DFT results

* Sc3Ni2Zn in P4/mmm, -1.2% biaxial strain in the (100) plane: DFT (PBEsol) density of states within about 0.2 eV of the Fermi energy 0.641 states/eV per atom, strain energy per atom 2.506 meV per atom, half-trace of the in-plane stress tensor (compression negative) -1.878 GPa
* Zr2ZnGa3 in R-3m: DFT (LDA) density of states within about 0.2 eV of the Fermi energy 0.527 states/eV per atom
* TiGaTa2C4 in P2/m: vdW-DF2 density of states within about 0.2 eV of the Fermi energy 0.260 states/eV per atom
* Rh2Cu3Al3 in P-62m: HSE12s density of states within about 0.2 eV of the Fermi energy 0.222 states/eV per atom